Simulation summary

a-InGaZnO4 at a low density of 5.24 g/cm³, In atom (bonded to 4 O; to 5 O without the defect; 3.76 Å from the defect) at an O vacancy (charge +2; the missing O was bonded to 1 In, 1 Ga and 1 Zn; nearest metals In at 2.2 Å, Zn at 2.2 Å, Ga at 2.8 Å, Zn at 3.1 Å and In at 3.5 Å) / HSE06 on r2SCAN geometries (remark: such values missed their lab check, which had only other elements; a learned potential made the glass; includes a lasting rearrangement of the glass; the sign means little, as η is near 1) / quadrupole coupling C_Q of ¹¹⁵In: 166 MHz
amorphous oxide with a metal composition of In:Ga:Zn = 2:1:1, In atom (bonded to 6 O; 3.92 Å from the defect) at an O vacancy holding one H (charge -1; as H on metal; the missing O was bonded to 3 In and 1 Zn; nearest metals In at 2.0 Å, In at 2.1 Å, Zn at 2.3 Å, In at 2.5 Å and Zn at 3.3 Å) / LAK on r2SCAN geometries (remark: such values missed their lab check, which had only other elements; a learned potential made the glass; it may ionize in a larger cell; metals trap two of the electrons, and in HSE06 such forms are almost never as stable as charge +1; includes a lasting rearrangement of the glass) / quadrupole coupling C_Q of ¹¹⁵In: -258 MHz